Formula; Symmetry; Method; Net magnetic moment [μB/atom]
RaIn₂Te₄; I422; r2SCAN+rVV10; 0.00